Computed values

formula, case, theory, shortest Si–Ta interatomic distance involving the solute [angstrom], Q_Bader(Si solute) [e], Voronoi atomic volume of segregated Si [Å³]
silicon solute at the Σ3[1-10](111) symmetrical tilt grain boundary in body-centered cubic tantalum, "ground-state solute position, one solute per 0.76 nm² of boundary", r2SCAN, 2.54, -1.29, 15.6